Calculated properties

Task: estimate the ωB97M-V/SMD//B3LYP-D4 result for Ge-Si bond oxidation in an aqueous medium with H2O2 as the oxidizing agent (SiGe represented by a Ge(SiH3)2(OH)-SiH3 cluster) (multistep oxidation in 1 M etchant with 3 extra explicit solvent waters) (remark: this method missed its lab check; ωB97M-V's barriers for Ge and SiGe are far above those from measured etch rates).
Answer: gas-phase electronic energy component of the Gibbs free energy of activation at 25 °C 10.2 kJ/mol, implicit-solvent correction to the activation free energy at 25 °C 39.3 kJ/mol, ZPE part of the Gibbs barrier (25 °C) 2.3 kJ/mol, thermal enthalpy part of the Gibbs energy barrier at 25 °C 0.2 kJ/mol and −TΔS‡ at 25 °C 52.5 kJ/mol

Task: estimate the ωB97M-V/SMD//B3LYP-D4 result for Ga–P bond cleavage in Ga(OH)2(H2O)-PH2 (a cluster model of GaP) by HF in aqueous solution (1 further explicit water, etchant at 1 mol/L, a path on which the metal first binds the new group) (remark: this method missed its lab check; the metal has fewer neighbors than in many solids, so may react far more easily than its film; the metal may hold too few waters; ωB97M-V's barriers on metals are below measured ones).
Answer: gas-phase electronic energy component of the Gibbs free energy of activation at 25 °C 108.2 kJ/mol, implicit-solvent correction to the activation free energy at 25 °C -27.2 kJ/mol, ZPE part of the Gibbs barrier (25 °C) -13.6 kJ/mol, thermal enthalpy part of the Gibbs energy barrier at 25 °C -1.9 kJ/mol and −TΔS‡ at 25 °C 4.4 kJ/mol

Task: estimate the ωB97M-V/SMD//B3LYP-D4 result for the aqueous oxidation of the Si-Si bond of Si(OSiH3)(SiH3)(OH)-SiH3 (a cluster model of silicon with oxygen) by HO2⁻ (multistep oxidation in 1 M etchant with 3 extra explicit solvent waters) (remark: this method missed its lab check).
Answer: gas-phase electronic energy component of the Gibbs free energy of activation at 25 °C -3.5 kJ/mol, implicit-solvent correction to the activation free energy at 25 °C 23.8 kJ/mol, ZPE part of the Gibbs barrier (25 °C) 0.8 kJ/mol, thermal enthalpy part of the Gibbs energy barrier at 25 °C -5.0 kJ/mol and −TΔS‡ at 25 °C 13.2 kJ/mol

Q: What does ωB97M-V/SMD//B3LYP-D4 give for the aqueous cleavage of the Ge-O bond of Ge(OH)3-OSiH3 (a cluster model of SiGe's oxide) by HO2⁻ (keeping its O-O bond) (3 further explicit waters, etchant at 1 mol/L, associative path) (remark: this method missed its lab check)?
A: The gas-phase electronic energy component of the Gibbs free energy of activation at 25 °C is 56.0 kJ/mol, the implicit-solvent correction to the activation free energy at 25 °C is -8.9 kJ/mol, the ZPE part of the Gibbs barrier (25 °C) is -3.3 kJ/mol, the thermal enthalpy part of the Gibbs energy barrier at 25 °C is -1.7 kJ/mol and the −TΔS‡ at 25 °C is 3.4 kJ/mol.

Task: estimate the ωB97M-V/SMD//B3LYP-D4 result for the rupture of the silicon-silicon dimer bond of SiF-Si by the aqueous OH⁻ anion in a model silicon cluster (a nine-atom cage taken from Si(100) and passivated with hydrogen) (plus 3 explicit H2O, etchant conc. 1 M, proceeding associatively) (remark: this method missed its lab check).
Answer: gas-phase electronic energy component of the Gibbs free energy of activation at 25 °C -77.4 kJ/mol, implicit-solvent correction to the activation free energy at 25 °C 57.5 kJ/mol, ZPE part of the Gibbs barrier (25 °C) 0.6 kJ/mol, thermal enthalpy part of the Gibbs energy barrier at 25 °C -1.0 kJ/mol and −TΔS‡ at 25 °C 57.7 kJ/mol

Q: What does ωB97M-V/SMD//B3LYP-D4 give for Ge-Si bond oxidation in an aqueous medium with H2O2 as the oxidizing agent (SiGe represented by a Ge(SiH3)(OH)2-SiH3 cluster) (multistep oxidation in 1 M etchant with 2 extra explicit solvent waters) (remark: this method missed its lab check; ωB97M-V's barriers for Ge and SiGe are far above those from measured etch rates)?
A: The gas-phase electronic energy component of the Gibbs free energy of activation at 25 °C is 16.0 kJ/mol, the implicit-solvent correction to the activation free energy at 25 °C is 18.4 kJ/mol, the ZPE part of the Gibbs barrier (25 °C) is 1.4 kJ/mol, the thermal enthalpy part of the Gibbs energy barrier at 25 °C is -0.4 kJ/mol and the −TΔS‡ at 25 °C is 50.9 kJ/mol.

Q: What does ωB97M-V/SMD//B3LYP-D4 give for the aqueous cleavage of the Si-O bond of SiF3-OSi(CH3)3 (a cluster model of a silylated oxide or low-k film) by water (3 additional explicit water molecules, pure water, associative mechanism) (remark: this method missed its lab check; a lower path may exist)?
A: The gas-phase electronic energy component of the Gibbs free energy of activation at 25 °C is 69.8 kJ/mol, the implicit-solvent correction to the activation free energy at 25 °C is -55.2 kJ/mol, the ZPE part of the Gibbs barrier (25 °C) is 6.5 kJ/mol, the thermal enthalpy part of the Gibbs energy barrier at 25 °C is 1.7 kJ/mol and the −TΔS‡ at 25 °C is 42.5 kJ/mol.

Q: What does ωB97M-V/SMD//B3LYP-D4 give for peracetic acid (PAA) oxidation of the Si–Si bond of the Si model cluster SiHF2–SiH3 in aqueous solution (multistep oxidation in 1 M etchant with 3 extra explicit solvent waters) (remark: this method missed its lab check)?
A: The gas-phase electronic energy component of the Gibbs free energy of activation at 25 °C is 73.5 kJ/mol, the implicit-solvent correction to the activation free energy at 25 °C is -69.2 kJ/mol, the ZPE part of the Gibbs barrier (25 °C) is 2.1 kJ/mol, the thermal enthalpy part of the Gibbs energy barrier at 25 °C is 1.0 kJ/mol and the −TΔS‡ at 25 °C is 49.7 kJ/mol.

Q: What does ωB97M-V/SMD//B3LYP-D4 give for Ge–N bond cleavage in Ge(OH)3-NHGe(OH)3 (a cluster model of an oxidized germanium nitride surface) by H3PO4 in aqueous solution (plus 3 explicit H2O, etchant conc. 1 M, proceeding associatively) (remark: this method missed its lab check)?
A: The gas-phase electronic energy component of the Gibbs free energy of activation at 25 °C is 13.3 kJ/mol, the implicit-solvent correction to the activation free energy at 25 °C is 9.2 kJ/mol, the ZPE part of the Gibbs barrier (25 °C) is -6.1 kJ/mol, the thermal enthalpy part of the Gibbs energy barrier at 25 °C is 0.8 kJ/mol and the −TΔS‡ at 25 °C is -1.7 kJ/mol.

Q: What does ωB97M-V/SMD//B3LYP-D4 give for the aqueous cleavage of the Sb-O bond of Sb(OH)2-OSb(OH)2 (a cluster model of the native oxide of a III-V compound of Sb) by OH⁻ (plus 3 explicit H2O, etchant conc. 1 M, proceeding associatively) (remark: this method missed its lab check)?
A: The gas-phase electronic energy component of the Gibbs free energy of activation at 25 °C is -121.3 kJ/mol, the implicit-solvent correction to the activation free energy at 25 °C is 76.2 kJ/mol, the ZPE part of the Gibbs barrier (25 °C) is 13.3 kJ/mol, the thermal enthalpy part of the Gibbs energy barrier at 25 °C is -2.5 kJ/mol and the −TΔS‡ at 25 °C is 60.5 kJ/mol.

Task: estimate the ωB97M-V/SMD//B3LYP-D4 result for Si-Si bond cleavage in Si(SiH3)2(OH)-SiH3 (a cluster model of silicon) by F⁻ in aqueous solution (1 further explicit water, etchant at 1 mol/L, associative path) (remark: this method missed its lab check; B3LYP-D4 and ωB97M-V disagree, so the saddle may be misplaced; with so few waters the separated reactants lie too high, so the etchant seems too reactive).
Answer: gas-phase electronic energy component of the Gibbs free energy of activation at 25 °C -18.2 kJ/mol, implicit-solvent correction to the activation free energy at 25 °C 42.7 kJ/mol, ZPE part of the Gibbs barrier (25 °C) -0.1 kJ/mol, thermal enthalpy part of the Gibbs energy barrier at 25 °C -2.7 kJ/mol and −TΔS‡ at 25 °C 8.7 kJ/mol

Task: estimate the ωB97M-V/SMD//B3LYP-D4 result for the aqueous cleavage of the Si-O bond of SiF3-OSiH3 (a cluster model of SiO2) by H2SO4 (3 further explicit waters, etchant at 1 mol/L, its parts already together, associative path) (remark: this method missed its lab check).
Answer: gas-phase electronic energy component of the Gibbs free energy of activation at 25 °C -29.7 kJ/mol, implicit-solvent correction to the activation free energy at 25 °C 33.2 kJ/mol, ZPE part of the Gibbs barrier (25 °C) 6.0 kJ/mol, thermal enthalpy part of the Gibbs energy barrier at 25 °C -0.3 kJ/mol and −TΔS‡ at 25 °C 56.5 kJ/mol